Computed values

crystal & space group & functional & magnetization M [μB/atom] \\
\hline
RbKP₃ & #69 & DFT (r2SCAN) & 0.0 \\
GdIr2Si2 & P4/nmm & r2SCAN+rVV10 & 0.0 \\
RbScF4 & Cmcm & r2SCAN+rVV10 & 0.0 \\
tetragonal CuRh₂O₄ & - & DFT (r2SCAN) & 0.1 \\
Y₃ZnN & #221 & DFT (r2SCAN) & 0.0 \\
Zr3ZnO & Cmcm & r2SCAN+rVV10 & 0.0 \\
BiSc₃Te₂ & #194 & DFT (r2SCAN) & 0.0 \\
Hf₃CSb & #63 & DFT (r2SCAN) & 0.0 \\